We ran rev-vdW-DF2 on the reaction CCHCHCHCHC* → CCHCHCCHC* + H* on Ru(10-11) and found that its C-H separation at the saddle point for the dissociating bond is 1.56 Å, its magnitude of the TS imaginary frequency with the slab atoms held fixed is 859 cm^-1, its net Bader charge on the adsorbate in the activated complex is -1.41 e and its ZPE difference between transition state and initial state is -0.12 eV.